{"formula": "Si on Ga's site with added H near the interface of pseudomorphic Al0.25Ga0.75N on GaN(0001)", "case": "4.2 Å into the Al0.25Ga0.75N from interface 1, the Ga face, (0001), of GaN against Al0.25Ga0.75N", "xc": "r2SCAN meta-GGA", "remark": "one site in one model; not checked against measurements", "binding energy (positive if bound) relative to interstitial H 5.0 Å into the Al0.25Ga0.75N (Fermi level at the CBM of GaN) [eV]": 0.63}